DFT results

With OFR2, we obtain for Mg₂In₉Ga [P4/mmm] (remark: doubtful: it includes the strain energy of another functional's geometry) a formation energy of -0.01 eV/atom.
Calculations on Sc₄AgZn [P4/mmm] with TM (remark: doubtful: it includes the strain energy of another functional's geometry) yield a formation energy of -0.16 eV/atom.
With r2SCAN+rVV10, we obtain for InCrBF₆ [P1] a formation energy of -2.64 eV/atom.
With BEEF-vdW, we obtain for TaTiCo₆ [Pmm2] (remark: doubtful: it includes the strain energy of another functional's geometry) a formation energy of -0.15 eV/atom.
With SevenNet-l3i5 (machine-learned potential), we obtain for Hf₃TaNi₂ [Fmm2] a formation energy of -0.33 eV/atom.
With HSE06, we obtain for BaPbCl₄ [P4/mmm] a formation energy of -1.98 eV/atom.
Calculations on RhPt₄Al₅ [P4/m] with GGA-PBEsol yield a formation energy of -0.96 eV/atom.
With GGA-PBEsol, we obtain for RbGa₂F₇ [Cmmm] a formation energy of -2.63 eV/atom.